Relaxed structures from a DFT study of Bi on Se's site in Zn4SeS3 (P-43m)

They can include metastable forms and reference structures, such as a clean host or a free molecule. Learned potentials proposed many of the starting structures, and made any amorphous part.

A periodic cell (BiS18Se5Zn24, charge +1, net moment 2 μB), relaxed in HSE06:
48
Lattice="-5.4591 -5.4591 5.4591 -5.4591 5.4591 5.4591 -5.4591 0 -10.9182" pbc="T T T"
Zn -6.826 1.359 -6.867
S -8.128 -2.695 -5.494
Se -5.432 -0.009 -5.478
S -8.124 2.692 -5.457
Zn -12.266 -1.405 -4.105
Zn -6.823 -1.359 -4.052
Zn -9.51 1.401 -4.073
Zn -9.256 -3.886 -3.902
S -13.556 0.026 -2.8
S -2.778 -0.029 -2.754
S -10.91 2.763 -2.768
S -10.9 -2.745 -2.746
S -8.189 0.005 -2.74
S -5.45 2.721 -2.725
Zn -14.732 -1.481 -1.536
Zn -6.838 -4.043 -1.373
Zn -9.507 -1.379 -1.394
Zn -4.103 -1.409 -1.393
Zn -12.266 1.401 -1.417
Zn -6.86 1.397 -1.403
Zn -9.508 4.044 -1.395
S -8.189 -2.722 -0.003
Se -10.908 0.007 -0.006
Se -5.469 0.002 0.003
S -8.188 2.716 -0.002
Zn -9.54 -4.043 1.369
Zn -12.274 -1.41 1.386
Zn -6.87 -1.383 1.393
Zn -9.515 1.397 1.4
Zn -4.11 1.402 1.409
Zn -6.867 4.043 1.391
Zn -1.646 -1.483 1.538
S -5.477 -2.748 2.747
S -13.599 -0.03 2.747
S -8.186 0.005 2.736
S -10.928 2.721 2.719
S -2.821 0.026 2.795
S -5.463 2.761 2.76
Zn -7.124 -3.89 3.909
Zn -9.557 -1.356 4.045
Zn -4.11 -1.407 4.101
Zn -6.865 1.403 4.066
Bi -5.451 5.39 5.447
S -8.252 -2.685 5.489
Se -10.944 -0.007 5.474
Se -5.459 0.02 5.455
S -8.249 2.696 5.452
Zn -9.55 1.361 6.864

A periodic cell (BiS18Se5Zn24, net moment 1 μB), relaxed in HSE06:
48
Lattice="-5.4591 -5.4591 5.4591 -5.4591 5.4591 5.4591 -5.4591 0 -10.9182" pbc="T T T"
Zn -6.851 1.394 -6.877
Bi -10.912 -5.451 -5.463
Se -5.471 -0.013 -5.492
S -8.16 2.727 -5.472
S -8.171 -2.728 -5.448
Zn -6.851 -1.385 -4.059
Zn -9.514 1.421 -4.073
Zn -9.373 -4.046 -3.905
S -13.549 0.017 -2.807
S -2.821 -0.025 -2.829
S -10.896 -2.713 -2.709
S -5.465 -2.727 -2.728
S -8.189 0.014 -2.745
S -10.917 2.727 -2.718
Zn -9.513 -1.363 -1.394
Zn -4.066 -1.401 -1.408
Zn -12.302 1.394 -1.384
Zn -6.859 1.406 -1.417
Zn -9.506 4.046 -1.395
Zn -6.817 -4.034 -1.343
S -8.189 -2.702 -0.002
Se -10.912 0.007 0.02
Se -5.465 0.001 -0.024
S -8.187 2.709 -0.002
Zn -9.562 -4.035 1.339
Zn -12.312 -1.401 1.401
Zn -6.862 -1.369 1.396
Zn -9.516 1.408 1.414
Zn -4.075 1.393 1.375
Zn -6.866 4.045 1.392
Zn -1.545 -1.416 1.54
S -10.912 -2.727 2.723
S -5.479 -2.723 2.711
S -8.186 0.014 2.739
S -5.456 2.721 2.706
S -13.555 -0.024 2.823
S -2.823 0.019 2.8
Zn -7.018 -4.047 3.912
Zn -9.531 -1.38 4.054
Zn -4.104 -1.428 4.1
Zn -6.858 1.421 4.065
S -8.211 -2.721 5.442
Se -10.906 -0.006 5.488
Se -5.457 0.02 5.455
S -8.211 2.73 5.464
Zn -6.811 -1.428 6.811
Zn -9.52 1.394 6.875
Zn -9.379 -1.414 9.377

A periodic cell (BiS18Se5Zn24, charge -1), relaxed in HSE06 with forces of up to 0.13 eV/Å left:
48
Lattice="-5.4591 -5.4591 5.4591 -5.4591 5.4591 5.4591 -5.4591 0 -10.9182" pbc="T T T"
Zn -6.832 1.368 -6.9
Zn -9.537 -1.404 -6.838
Se -5.43 -0.001 -5.487
S -8.135 2.667 -5.468
S -8.143 -2.675 -5.445
Zn -6.826 -1.36 -4.063
Zn -9.523 1.412 -4.068
Zn -9.466 -4 -4.002
S -13.605 -0.013 -2.761
S -2.779 0.007 -2.791
S -10.905 -2.67 -2.686
S -5.454 -2.714 -2.724
S -8.179 0.014 -2.731
S -10.921 2.663 -2.676
Zn -6.842 -4.037 -1.37
Zn -4.026 -1.404 -1.402
Zn -9.525 -1.347 -1.379
Zn -12.343 1.369 -1.361
Zn -6.853 1.416 -1.412
Zn -9.513 4.045 -1.423
S -8.188 -2.692 -0.003
Se -10.926 0.004 0.044
Se -5.45 0.004 -0.049
S -8.188 2.722 -0.002
Zn -9.535 -4.036 1.364
Zn -12.35 -1.403 1.398
Zn -6.852 -1.347 1.374
Zn -9.523 1.415 1.408
Zn -4.033 1.37 1.356
Zn -6.863 4.045 1.419
S -10.921 -2.715 2.719
S -5.471 -2.669 2.681
S -8.195 0.014 2.727
S -5.454 2.663 2.67
S -13.598 0.006 2.785
S -2.771 -0.013 2.756
Zn -6.911 -4.002 3.998
Zn -4.012 3.988 4.007
Zn -9.551 -1.36 4.059
Zn -6.854 1.413 4.063
S -8.232 -2.674 5.439
Se -10.946 0 5.482
Se -5.46 0.011 5.456
S -8.242 2.665 5.464
Bi -5.459 5.458 5.458
Zn -6.839 -1.404 6.834
Zn -9.545 1.368 6.897
Zn -6.906 3.989 6.907

A periodic cell (BiS18Se5Zn24, charge +3, net moment 2 μB), relaxed in HSE06:
48
Lattice="-5.4591 -5.4591 5.4591 -5.4591 5.4591 5.4591 -5.4591 0 -10.9182" pbc="T T T"
Zn -6.919 1.277 -6.845
S -8.062 -2.667 -5.533
Se -5.404 0.028 -5.514
S -8.163 2.712 -5.468
Bi -11.214 -4.983 -4.985
Zn -6.725 -1.346 -4.075
Zn -9.525 1.387 -4.081
Zn -8.878 -3.77 -3.773
S -11.067 -3.133 -3.141
S -8.131 0.02 -2.804
S -2.769 -0.036 -2.753
S -13.619 0.009 -2.722
S -10.872 2.74 -2.741
Zn -14.718 -1.656 -1.656
Zn -4.097 -1.392 -1.384
Zn -12.222 1.365 -1.415
Zn -6.837 1.435 -1.422
Zn -9.481 4.054 -1.378
Zn -9.147 -1.137 -1.155
S -8.125 -2.773 0.013
Se -10.886 -0.03 -0.018
Se -5.502 -0.008 -0.022
S -8.182 2.712 -0.015
Zn -9.532 -4.05 1.377
Zn -12.244 -1.444 1.37
Zn -6.84 -1.381 1.414
Zn -9.495 1.404 1.398
Zn -4.191 1.389 1.389
Zn -6.888 4.053 1.368
Zn -1.713 -1.698 1.695
S -5.455 -2.753 2.742
S -10.897 -2.745 2.707
S -8.182 -0.002 2.722
S -10.89 2.723 2.715
S -13.515 -0.067 2.777
S -2.87 -0.026 2.756
S -5.517 2.755 2.774
Zn -7.201 -3.789 3.766
Zn -9.582 -1.338 3.992
Zn -4.154 -1.428 4.136
Zn -12.201 1.403 4.098
Zn -6.887 1.367 4.078
S -8.324 -2.71 5.45
Se -10.911 -0.032 5.491
Se -5.483 0.008 5.485
S -8.226 2.708 5.456
Zn -6.934 -1.378 6.751
Zn -9.55 1.357 6.853

A periodic cell (BiS18Se5Zn24, charge +2, net moment 1 μB), relaxed in HSE06:
48
Lattice="-5.4591 -5.4591 5.4591 -5.4591 5.4591 5.4591 -5.4591 0 -10.9182" pbc="T T T"
S -8.224 -0.021 -8.123
Zn -9.549 -1.385 -6.807
Zn -6.857 1.334 -6.825
S -8.167 -2.735 -5.488
S -8.179 2.709 -5.468
Se -10.913 -0.003 -5.44
Se -5.428 -0.042 -5.432
Zn -12.288 -1.386 -4.083
Zn -9.527 1.406 -4.068
Zn -6.85 -1.397 -4.022
Zn -9.299 -3.801 -3.849
S -13.59 -0.007 -2.762
S -8.202 0.003 -2.752
S -10.962 -2.76 -2.724
S -10.911 2.728 -2.721
S -2.282 -0.22 -2.281
Zn -6.863 -4.071 -1.429
Zn -9.538 -1.361 -1.432
Zn -12.282 1.364 -1.401
Zn -6.896 1.391 -1.41
Zn -9.506 4.031 -1.387
Zn -4.055 -1.523 -1.314
Se -5.441 -0.005 -0.09
S -8.17 -2.696 -0.046
Se -10.912 -0.012 0.003
S -8.189 2.722 0.016
Zn -9.779 -3.747 1.147
Zn -6.858 -1.311 1.326
Zn -12.341 -1.383 1.36
Zn -4.036 1.281 1.353
Zn -9.522 1.39 1.391
Zn -6.778 3.935 1.411
Zn -1.624 -1.57 1.574
S -5.421 -2.643 2.649
S -13.686 -0.022 2.701
S -8.202 -0.016 2.712
S -5.413 2.571 2.69
S -10.905 2.715 2.726
S -10.963 -2.686 2.754
Zn -7.145 -3.51 3.777
Zn -9.588 -1.307 4.056
Zn -6.86 1.328 4.059
Bi -5.844 5.21 5.084
S -8.279 -2.647 5.498
Se -11.012 -0.012 5.475
S -8.238 2.563 5.506
Zn -9.581 1.28 6.887
Zn -9.347 -1.555 9.307

A periodic cell (BiS18Se5Zn24, charge +5), relaxed in DD-RSH-CAM with forces of up to 0.25 eV/Å left:
48
Lattice="-5.4591 -5.4591 5.4591 -5.4591 5.4591 5.4591 -5.4591 0 -10.9182" pbc="T T T"
S -8.151 0.013 -8.152
Zn -9.216 3.789 -6.972
Zn -9.411 -1.305 -6.719
Zn -6.821 1.333 -6.724
S -8.199 -2.807 -5.465
Se -5.443 -0.083 -5.386
Se -10.918 -0.044 -5.397
S -8.168 2.659 -5.352
Zn -4.322 1.502 -4.053
Zn -12.277 -1.365 -3.955
Zn -6.888 -1.435 -4.024
Zn -9.508 1.32 -3.995
Zn -9.274 -3.866 -3.781
Zn -12.481 3.783 -3.696
S -10.973 -2.824 -2.708
S -8.187 -0.071 -2.685
S -10.846 2.675 -2.65
S -13.614 0.002 -2.611
S -2.685 0.022 -2.61
S -5.551 2.72 -2.606
Zn -9.623 -1.368 -1.471
Zn -4.204 -1.535 -1.266
Zn -12.197 1.344 -1.28
Zn -6.926 1.325 -1.33
Zn -9.495 4.021 -1.31
S -8.195 -2.777 0.053
Se -10.87 -0.081 0.091
Se -5.452 -0.01 0.068
S -8.193 2.686 0.068
Zn -6.864 -4.12 1.354
Zn -12.318 -1.42 1.438
Zn -7.007 -1.2 1.4
Zn -9.525 1.384 1.444
Zn -6.803 3.865 1.413
Zn -4.143 1.347 1.531
S -10.926 2.706 2.742
S -5.513 -2.809 2.821
S -13.678 -0.074 2.759
S -8.219 0.047 2.851
S -5.457 2.732 2.875
Zn -12.281 1.316 3.939
Zn -9.454 -1.513 3.961
Zn -6.833 1.359 4.172
Bi -6.59 -4.353 4.608
Se -10.855 -0.059 5.497
S -8.138 2.775 5.51
S -8.226 -2.732 5.58
Zn -9.342 1.325 6.866

A periodic cell (BiS18Se5Zn24, charge +4, net moment 1 μB), relaxed in DD-RSH-CAM with forces of up to 0.19 eV/Å left:
48
Lattice="-5.4591 -5.4591 5.4591 -5.4591 5.4591 5.4591 -5.4591 0 -10.9182" pbc="T T T"
Zn -7.04 -1.501 -9.322
S -8.211 0.012 -8.082
Zn -9.231 3.806 -6.992
Zn -9.502 -1.398 -6.739
Zn -6.84 1.323 -6.709
S -8.189 -2.799 -5.457
Se -10.924 -0.054 -5.387
Se -5.432 -0.071 -5.365
S -8.181 2.684 -5.349
Zn -12.275 -1.389 -3.957
Zn -6.891 -1.423 -4.017
Zn -9.547 1.351 -3.996
Zn -4.273 1.499 -4.034
Zn -9.265 -3.867 -3.781
S -10.958 -2.83 -2.675
S -8.209 -0.051 -2.692
S -10.919 2.757 -2.73
S -13.627 0.008 -2.644
S -2.689 -0.008 -2.575
S -5.529 2.756 -2.625
Zn -9.578 -1.392 -1.414
Zn -6.938 1.375 -1.369
Zn -4.221 -1.56 -1.271
Zn -12.22 1.383 -1.344
Zn -9.542 4.014 -1.334
Se -10.885 -0.043 0.049
Se -5.43 0.063 -0.014
S -8.139 -2.79 0.082
S -8.224 2.693 0.055
Zn -12.305 -1.389 1.419
Zn -6.831 -1.22 1.416
Zn -9.526 1.363 1.449
Zn -6.835 3.879 1.412
Zn -6.811 -4.106 1.518
Zn -4.148 1.348 1.548
S -5.414 -2.703 2.688
S -10.955 2.677 2.743
S -13.682 -0.085 2.767
S -8.193 0 2.804
S -5.482 2.737 2.874
Zn -9.413 -1.524 4.004
Zn -12.29 1.287 4
Zn -6.838 1.317 4.145
Bi -6.615 -4.66 4.836
Se -10.858 -0.073 5.518
S -8.136 2.742 5.451
S -8.192 -2.802 5.601
Zn -9.368 1.403 6.876

A periodic cell (BiS18Se5Zn24, charge +3), relaxed in DD-RSH-CAM with forces of up to 0.17 eV/Å left:
48
Lattice="-5.4591 -5.4591 5.4591 -5.4591 5.4591 5.4591 -5.4591 0 -10.9182" pbc="T T T"
Zn -9.66 -1.496 -6.684
Zn -6.99 1.275 -6.748
S -8.045 -2.671 -5.488
Se -5.41 0.002 -5.508
S -8.225 2.738 -5.404
Zn -6.712 -1.357 -4.046
Zn -9.583 1.387 -4.044
Zn -8.906 -3.721 -3.724
S -11.031 -3.059 -2.907
S -2.738 -0.067 -2.777
S -8.16 -0.003 -2.808
S -10.94 2.775 -2.77
S -13.672 0.011 -2.671
Zn -6.873 1.433 -1.461
Zn -4.062 -1.442 -1.38
Zn -12.232 1.395 -1.421
Zn -9.524 4.017 -1.406
Zn -9.237 -1.251 -1.242
Se -5.457 0.041 -0.109
S -8.101 -2.813 -0.026
Se -10.891 -0.051 -0.047
S -8.197 2.696 -0.033
Zn -9.518 -4.085 1.336
Zn -6.82 -1.327 1.274
Zn -6.874 4.012 1.335
Zn -12.253 -1.429 1.371
Zn -9.499 1.372 1.379
Zn -4.214 1.28 1.502
Zn -1.624 -1.394 1.605
S -5.383 -2.641 2.582
S -10.875 -2.77 2.682
S -8.13 -0.021 2.697
S -10.877 2.683 2.728
S -13.559 -0.08 2.765
S -5.527 2.74 2.769
S -2.964 -0.044 2.932
Zn -7.126 -3.713 3.441
Zn -9.563 -1.343 3.897
Zn -3.873 3.823 3.864
Zn -12.168 1.31 4.096
Zn -6.883 1.373 4.105
S -8.079 -3.007 5.54
Se -10.811 -0.107 5.5
Se -5.543 -0.025 5.538
S -8.155 2.758 5.473
Bi -5.974 -4.62 5.915
Zn -9.463 1.385 6.809
Zn -6.913 -1.377 6.901

A periodic cell (BiS18Se5Zn24, charge +2, net moment 3 μB), relaxed in DD-RSH-CAM:
48
Lattice="-5.4591 -5.4591 5.4591 -5.4591 5.4591 5.4591 -5.4591 0 -10.9182" pbc="T T T"
Zn -6.821 1.372 -6.832
S -8.169 -2.703 -5.498
Se -10.916 0.034 -5.458
Se -5.445 -0.016 -5.463
S -8.166 2.72 -5.437
Zn -9.502 1.37 -4.056
Zn -6.829 -1.375 -4.043
Zn -9.246 -3.79 -3.796
S -10.946 -2.704 -2.714
S -5.464 -2.733 -2.731
S -13.625 0.036 -2.741
S -8.183 -0.008 -2.733
S -2.75 -0.022 -2.749
S -10.887 2.717 -2.722
S -5.45 2.724 -2.729
Zn -6.835 -4.044 -1.377
Zn -9.496 -1.369 -1.372
Zn -4.103 -1.392 -1.405
Zn -12.272 1.372 -1.363
Zn -6.867 1.413 -1.415
Zn -9.502 4.054 -1.368
S -8.185 -2.733 -0.001
Se -10.897 -0.002 0.017
Se -5.483 0.002 -0.025
S -8.187 2.717 0
Zn -9.544 -4.044 1.37
Zn -12.272 -1.395 1.403
Zn -6.879 -1.367 1.37
Zn -9.514 1.412 1.409
Zn -4.104 1.368 1.36
Zn -6.873 4.059 1.366
S -5.43 -2.708 2.708
S -13.629 -0.025 2.744
S -8.195 -0.003 2.727
S -2.746 0.034 2.739
S -5.491 2.715 2.715
Zn -7.131 -3.79 3.791
Zn -3.801 3.8 3.797
Zn -9.548 -1.371 4.04
Zn -4.093 -1.364 4.088
Zn -6.872 1.367 4.053
S -8.209 2.716 5.43
Bi -5.457 -5.436 5.456
S -8.212 -2.707 5.491
Se -10.932 -0.011 5.458
Zn -6.827 -1.365 6.824
Zn -9.553 1.37 6.829
Zn -7.116 3.801 7.112

A periodic cell (BiS18Se5Zn24, charge +1, net moment 2 μB), relaxed in DD-RSH-CAM with forces of up to 0.14 eV/Å left:
48
Lattice="-5.4591 -5.4591 5.4591 -5.4591 5.4591 5.4591 -5.4591 0 -10.9182" pbc="T T T"
Zn -6.823 1.358 -6.865
S -8.123 -2.69 -5.5
Se -5.429 -0.01 -5.479
S -8.121 2.689 -5.452
Zn -12.262 -1.405 -4.108
Zn -6.821 -1.356 -4.053
Zn -9.51 1.4 -4.071
Zn -9.245 -3.881 -3.9
S -13.547 0.034 -2.808
S -2.779 -0.034 -2.757
S -10.91 2.77 -2.775
S -10.9 -2.748 -2.749
S -8.19 0.003 -2.739
S -5.448 2.719 -2.724
Zn -14.712 -1.488 -1.547
Zn -6.838 -4.045 -1.372
Zn -9.51 -1.38 -1.394
Zn -4.106 -1.41 -1.395
Zn -12.26 1.404 -1.42
Zn -6.86 1.395 -1.403
Zn -9.507 4.042 -1.394
S -8.189 -2.721 -0.003
Se -10.908 0.007 -0.005
Se -5.469 0.003 0.003
S -8.188 2.713 -0.002
Zn -9.54 -4.044 1.367
Zn -12.271 -1.411 1.387
Zn -6.866 -1.385 1.393
Zn -9.515 1.396 1.401
Zn -4.117 1.406 1.411
Zn -6.867 4.041 1.39
Zn -1.665 -1.488 1.548
S -5.477 -2.752 2.75
S -13.598 -0.034 2.749
S -8.184 0.003 2.734
S -10.93 2.72 2.718
S -2.83 0.034 2.803
S -5.463 2.768 2.767
Zn -7.136 -3.885 3.908
Zn -9.559 -1.353 4.046
Zn -4.115 -1.407 4.104
Zn -6.865 1.402 4.064
S -8.251 2.694 5.447
Bi -5.451 5.386 5.447
S -8.258 -2.68 5.495
Se -10.947 -0.007 5.476
Se -5.459 0.026 5.455
Zn -9.552 1.36 6.862

A periodic cell (BiS18Se5Zn24, net moment 1 μB), relaxed in DD-RSH-CAM:
48
Lattice="-5.4591 -5.4591 5.4591 -5.4591 5.4591 5.4591 -5.4591 0 -10.9182" pbc="T T T"
Zn -6.851 1.396 -6.874
Se -5.474 -0.013 -5.494
S -8.167 2.729 -5.473
S -8.178 -2.735 -5.442
Zn -6.853 -1.382 -4.063
Zn -9.52 1.42 -4.077
Zn -9.354 -4.053 -3.879
S -13.535 0.03 -2.819
S -2.835 -0.04 -2.847
S -10.895 -2.716 -2.711
S -5.465 -2.725 -2.732
S -8.19 0.017 -2.746
S -10.92 2.732 -2.726
Zn -9.515 -1.359 -1.395
Zn -4.068 -1.402 -1.403
Zn -12.298 1.397 -1.379
Zn -6.856 1.403 -1.415
Zn -9.513 4.044 -1.391
Zn -6.808 -4.03 -1.335
S -8.189 -2.697 -0.001
Se -10.912 0.008 0.02
Se -5.466 -0.001 -0.023
S -8.186 2.708 -0.003
Zn -9.571 -4.032 1.331
Zn -12.31 -1.402 1.395
Zn -6.859 -1.368 1.399
Zn -9.518 1.406 1.411
Zn -4.079 1.394 1.368
Zn -6.858 4.042 1.387
Zn -1.566 -1.412 1.56
S -10.913 -2.724 2.726
S -5.481 -2.731 2.72
S -8.184 0.017 2.741
S -5.454 2.721 2.711
S -13.54 -0.038 2.841
S -2.84 0.032 2.813
Zn -7.041 -4.055 3.891
Zn -9.53 -1.377 4.056
Zn -4.11 -1.432 4.11
Zn -6.852 1.419 4.069
S -8.205 -2.724 5.438
Se -10.903 -0.007 5.49
Se -5.457 0.022 5.456
S -8.204 2.734 5.464
Zn -6.805 -1.431 6.805
Zn -9.52 1.395 6.871
Zn -9.36 -1.415 9.353
Bi -10.905 0.01 10.906

A periodic cell (BiS18Se5Zn24, charge -1), relaxed in DD-RSH-CAM:
48
Lattice="-5.4591 -5.4591 5.4591 -5.4591 5.4591 5.4591 -5.4591 0 -10.9182" pbc="T T T"
Zn -6.828 1.363 -6.905
Zn -9.541 -1.409 -6.833
Se -5.427 -0.002 -5.489
S -8.13 2.661 -5.471
S -8.138 -2.671 -5.442
Zn -6.821 -1.356 -4.06
Zn -9.524 1.414 -4.07
Zn -9.459 -3.994 -3.996
S -13.6 -0.018 -2.764
S -2.783 0.009 -2.795
S -10.903 -2.666 -2.682
S -5.452 -2.712 -2.722
S -8.18 0.018 -2.732
S -10.924 2.657 -2.671
Zn -6.839 -4.034 -1.367
Zn -4.022 -1.403 -1.401
Zn -9.523 -1.342 -1.376
Zn -12.347 1.364 -1.356
Zn -6.853 1.417 -1.412
Zn -9.514 4.044 -1.426
Se -5.45 0.004 -0.054
S -8.188 -2.69 -0.003
Se -10.926 0.005 0.049
S -8.188 2.724 -0.002
Zn -9.538 -4.033 1.361
Zn -12.353 -1.402 1.397
Zn -6.854 -1.342 1.371
Zn -9.522 1.417 1.408
Zn -4.029 1.365 1.351
Zn -6.863 4.045 1.422
S -10.923 -2.713 2.718
S -5.474 -2.665 2.677
S -8.195 0.017 2.728
S -5.451 2.657 2.665
S -13.594 0.008 2.789
S -2.776 -0.018 2.76
Zn -6.917 -3.996 3.991
Zn -4.007 3.98 4.001
Zn -9.555 -1.355 4.056
Zn -6.853 1.415 4.065
S -8.236 -2.67 5.436
Se -10.949 -0.001 5.485
Se -5.46 0.014 5.456
S -8.247 2.659 5.467
Bi -5.459 5.458 5.458
Zn -6.835 -1.409 6.829
Zn -9.549 1.363 6.903
Zn -6.912 3.98 6.913

A periodic cell (BiS18Se5Zn24, charge +3, net moment 2 μB), relaxed in DD-RSH-CAM with forces of up to 0.13 eV/Å left:
48
Lattice="-5.4591 -5.4591 5.4591 -5.4591 5.4591 5.4591 -5.4591 0 -10.9182" pbc="T T T"
Zn -6.92 1.29 -6.843
S -8.056 -2.66 -5.547
Se -5.401 0.036 -5.526
S -8.166 2.72 -5.465
Bi -11.216 -4.963 -4.966
Zn -6.717 -1.341 -4.089
Zn -9.524 1.388 -4.084
Zn -8.85 -3.747 -3.757
S -11.046 -3.116 -3.129
S -8.136 0.01 -2.816
S -2.771 -0.046 -2.753
S -13.619 0.02 -2.714
S -10.866 2.748 -2.748
Zn -14.739 -1.627 -1.633
Zn -4.103 -1.397 -1.387
Zn -12.211 1.369 -1.417
Zn -6.844 1.427 -1.43
Zn -9.478 4.053 -1.378
Zn -9.165 -1.161 -1.174
S -8.125 -2.784 0.01
Se -10.888 -0.04 -0.024
Se -5.507 -0.01 -0.027
S -8.186 2.702 -0.016
Zn -9.53 -4.058 1.377
Zn -12.242 -1.448 1.374
Zn -6.836 -1.39 1.409
Zn -9.499 1.394 1.396
Zn -4.207 1.394 1.392
Zn -6.892 4.045 1.368
Zn -1.723 -1.705 1.7
S -10.893 -2.752 2.71
S -5.447 -2.755 2.743
S -8.18 -0.01 2.719
S -2.87 -0.011 2.749
S -10.899 2.716 2.709
S -13.512 -0.072 2.778
S -5.524 2.763 2.786
Zn -7.208 -3.786 3.755
Zn -9.578 -1.343 3.998
Zn -4.154 -1.418 4.134
Zn -12.195 1.389 4.105
Zn -6.89 1.363 4.076
S -8.228 2.708 5.449
S -8.317 -2.716 5.463
Se -10.906 -0.043 5.499
Se -5.486 0.011 5.487
Zn -6.934 -1.369 6.763
Zn -9.547 1.356 6.85

A periodic cell (BiS18Se5Zn24, charge +2, net moment 1 μB), relaxed in DD-RSH-CAM:
48
Lattice="-5.4591 -5.4591 5.4591 -5.4591 5.4591 5.4591 -5.4591 0 -10.9182" pbc="T T T"
S -8.223 -0.013 -8.114
Zn -9.549 -1.385 -6.804
Zn -6.85 1.331 -6.811
S -8.167 -2.739 -5.493
S -8.177 2.712 -5.463
Se -10.911 -0.003 -5.437
Se -5.418 -0.048 -5.42
Zn -12.285 -1.387 -4.08
Zn -9.527 1.408 -4.068
Zn -6.854 -1.402 -4.026
Zn -9.32 -3.819 -3.87
S -13.583 0.002 -2.761
S -8.206 0 -2.754
S -10.965 -2.767 -2.722
S -10.907 2.735 -2.723
S -2.289 -0.203 -2.288
Zn -6.871 -4.073 -1.438
Zn -9.539 -1.369 -1.432
Zn -12.272 1.367 -1.399
Zn -6.901 1.392 -1.414
Zn -9.503 4.031 -1.385
Zn -4.056 -1.523 -1.322
Se -5.436 0.002 -0.101
S -8.165 -2.7 -0.043
Se -10.908 -0.017 0.004
S -8.19 2.719 0.019
Zn -9.753 -3.77 1.174
Zn -6.851 -1.304 1.315
Zn -12.334 -1.386 1.366
Zn -4.034 1.278 1.352
Zn -9.521 1.385 1.392
Zn -6.782 3.936 1.412
Zn -1.633 -1.572 1.582
S -5.414 -2.634 2.641
S -13.692 -0.025 2.693
S -8.199 -0.024 2.713
S -5.416 2.572 2.693
S -10.907 2.711 2.722
S -10.955 -2.69 2.761
Zn -7.16 -3.482 3.763
Zn -9.595 -1.299 4.067
Zn -6.859 1.325 4.06
Bi -5.859 5.216 5.072
S -8.285 -2.639 5.507
Se -11.025 -0.005 5.478
S -8.238 2.563 5.501
Zn -9.583 1.278 6.888
Zn -9.337 -1.556 9.301

A periodic cell (BiS18Se5Zn24, net moment 1 μB), relaxed in HSE06:
48
Lattice="-5.4591 -5.4591 5.4591 -5.4591 5.4591 5.4591 -5.4591 0 -10.9182" pbc="T T T"
S -8.183 -0.019 -8.165
Zn -9.515 -1.388 -6.835
Zn -6.852 1.382 -6.846
Se -10.919 -0.001 -5.454
Se -5.442 -0.002 -5.462
S -8.19 2.707 -5.457
S -8.175 -2.702 -5.431
Bi -10.916 5.435 -5.448
Zn -9.52 1.39 -4.053
Zn -6.827 -1.382 -4.044
Zn -9.511 -3.875 -3.902
Zn -12.326 3.903 -3.901
S -5.44 -2.721 -2.714
S -8.181 0.003 -2.729
S -2.709 0.02 -2.741
S -10.953 -2.627 -2.63
S -10.9 2.621 -2.617
Zn -6.849 -4.053 -1.395
Zn -4.025 -1.396 -1.397
Zn -6.858 1.414 -1.414
Zn -9.513 4.051 -1.392
Zn -9.496 -1.342 -1.344
Zn -12.36 1.338 -1.335
Se -5.447 0.005 -0.058
S -8.186 -2.731 0.004
S -8.191 2.717 0.001
Se -10.93 0.005 0.061
Zn -6.866 -1.34 1.347
Zn -4.019 1.331 1.34
Zn -9.531 -4.052 1.397
Zn -12.347 -1.403 1.407
Zn -9.513 1.412 1.42
Zn -6.866 4.052 1.389
S -5.417 -2.633 2.634
S -5.478 2.62 2.626
S -10.93 -2.724 2.72
S -13.664 0.015 2.738
S -8.19 0.001 2.735
Zn -6.859 -3.885 3.912
Zn -4.06 3.907 3.913
Zn -9.547 -1.384 4.05
Zn -6.857 1.386 4.065
S -8.196 -2.706 5.433
Se -10.932 -0.001 5.465
S -8.188 2.706 5.464
Zn -6.856 -1.389 6.842
Zn -9.52 1.376 6.851
S -8.193 -0.021 8.177

A periodic cell (BiS18Se5Zn24, net moment 1 μB), relaxed in DD-RSH-CAM:
48
Lattice="-5.4591 -5.4591 5.4591 -5.4591 5.4591 5.4591 -5.4591 0 -10.9182" pbc="T T T"
S -8.183 -0.011 -8.165
Zn -9.512 -1.383 -6.832
Zn -6.859 1.385 -6.838
Se -5.441 -0.001 -5.461
S -8.208 2.708 -5.46
S -8.182 -2.705 -5.429
Bi -10.917 5.436 -5.443
Zn -6.831 -1.383 -4.048
Zn -9.523 1.383 -4.05
Zn -9.522 -3.873 -3.9
Zn -12.324 3.899 -3.892
S -5.446 -2.717 -2.716
S -8.178 -0.001 -2.719
S -2.709 0.014 -2.738
S -10.967 -2.626 -2.623
S -10.905 2.608 -2.614
Zn -6.85 -4.049 -1.393
Zn -4.014 -1.41 -1.398
Zn -6.86 1.424 -1.413
Zn -9.521 4.051 -1.397
Zn -9.507 -1.337 -1.343
Zn -12.365 1.323 -1.322
Se -5.45 -0.002 -0.065
S -8.181 -2.713 0
S -8.19 2.73 0.003
Se -10.921 -0.004 0.069
Zn -4.011 1.328 1.334
Zn -9.518 -4.047 1.395
Zn -12.359 -1.402 1.4
Zn -6.863 -1.339 1.352
Zn -9.516 1.418 1.419
Zn -6.859 4.05 1.399
S -5.406 -2.624 2.635
S -5.474 2.611 2.619
S -10.926 -2.717 2.717
S -13.665 0.018 2.744
S -8.196 -0.005 2.726
Zn -6.851 -3.881 3.898
Zn -4.062 3.905 3.895
Zn -9.538 -1.39 4.056
Zn -6.856 1.384 4.054
S -8.182 -2.715 5.436
Se -10.936 -0.004 5.464
Se -5.458 0.004 5.457
S -8.175 2.699 5.467
Zn -6.858 -1.385 6.842
Zn -9.522 1.379 6.848
S -8.195 -0.014 8.172
